According to DFT-r2SCAN, B on Si's site next to N on O's site in Si2N2O (Cmc21) (charge +2, C1 symmetry, atom: the defect's B, with 3 N as neighbours) (remark: the ground state's spin is unsure) has an on-site force constant (stiffest axis, with all other atoms held) of 58.9 eV/Å², an on-site force constant (middle axis, with all other atoms held) of 33.8 eV/Å² and an on-site force constant (softest axis, with all other atoms held) of 14.3 eV/Å².
According to DFT-r2SCAN, C on As's site in zinc-blende AlAs (F-43m) (charge -1, Td symmetry, atom: the defect's C, with 4 Al as neighbours) has an on-site force constant (stiffest axis, with all other atoms held) of 14.2 eV/Å², an on-site force constant (middle axis, with all other atoms held) of 14.2 eV/Å² and an on-site force constant (softest axis, with all other atoms held) of 14.2 eV/Å².
At the DFT-r2SCAN level, N incorporated on the O sublattice next to N incorporated on the O sublattice in rhombohedral LAO (R-3c) (charge 0, C1 symmetry, atom: one of the defect's two N, with 1 N, 2 Al and 4 La as neighbours) shows an on-site force constant (stiffest axis, with all other atoms held) of 23.7 eV/Å², an on-site force constant (middle axis, with all other atoms held) of 10.6 eV/Å² and an on-site force constant (softest axis, with all other atoms held) of 8.74 eV/Å².
At the DFT-r2SCAN level, Cl on Se's site next to O on Se's site in 2H-WSe2 (P63/mmc) (2H polytype, at the measured lattice, charge +1, C3v symmetry, atom: the defect's Cl, with 3 W and 1 O as neighbours) shows an on-site force constant (stiffest axis, with all other atoms held) of 11.5 eV/Å², an on-site force constant (middle axis, with all other atoms held) of 7.91 eV/Å² and an on-site force constant (softest axis, with all other atoms held) of 7.79 eV/Å².
According to DFT-r2SCAN, As on Si's site next to S on Si's site in diamond cubic Si (Fd-3m) (charge +1, C3v symmetry, atom: the defect's S, with 3 Si as neighbours) has an on-site force constant (stiffest axis, with all other atoms held) of 11.6 eV/Å², an on-site force constant (middle axis, with all other atoms held) of 11.4 eV/Å² and an on-site force constant (softest axis, with all other atoms held) of 2.77 eV/Å².
According to DFT-r2SCAN, O incorporated on the P sublattice next to N incorporated on the P sublattice in 3C-gallium phosphide (charge +1, Cs symmetry, atom: the defect's N, with 4 Ga as neighbours) has an on-site force constant (stiffest axis, with all other atoms held) of 14.5 eV/Å², an on-site force constant (middle axis, with all other atoms held) of 10.4 eV/Å² and an on-site force constant (softest axis, with all other atoms held) of 8.98 eV/Å².
At the DFT-r2SCAN level, a substitutional S atom next to a substitutional S atom in carbon (Fd-3m) (charge +2, C3v symmetry, atom: the defect's S with the shorter distance to its nearest C, with 3 C and 1 S as neighbours) shows an on-site force constant (stiffest axis, with all other atoms held) of 64.5 eV/Å², an on-site force constant (middle axis, with all other atoms held) of 63.0 eV/Å² and an on-site force constant (softest axis, with all other atoms held) of 28.8 eV/Å².
According to DFT-r2SCAN, P incorporated on the N sublattice next to P incorporated on the N sublattice in wurtzite gallium nitride (charge +2, Cs symmetry, atom: the defect's P, with 4 Ga and 1 P as neighbours) has an on-site force constant (stiffest axis, with all other atoms held) of 20.8 eV/Å², an on-site force constant (middle axis, with all other atoms held) of 19.3 eV/Å² and an on-site force constant (softest axis, with all other atoms held) of 7.72 eV/Å².